Simulation summary

At the DFT-LDA level, In2Ga3Sb5 (space group R3m) shows a V/N of 30.2 Å³/atom.